Task: estimate the DFT (r2SCAN) result for Hf3MoZn2 (P-3m1).
Answer: crystallographic density Dx 11.73 g/cc, formation energy ΔEcp relative to the most competing phases 12 meV/atom, cohesive energy per atom 4.82 eV atom⁻¹ and electronic DOS g(EF) 0.72 per eV per atom

Q: What does r2SCAN+DMFT at 600 K with no U on the anions and a fixed double counting give for iron germanium telluride (P63/mmc)?
A: The T_vis of a 10 nm metal film from DMFT is 36 %, the band gap in the paramagnetic state (DMFT optics) is 0.0 eV, the optical spectral weight ratio SW_DMFT/SW_band (0.5 eV cutoff) is 69 %, the optical absorption coefficient α at λ = 5000 nm (DMFT) is 19.8 per μm, the reflectivity at 5000 nm (DMFT) is 76 % and the DMFT solar absorptance of a flat surface is 52.4 %.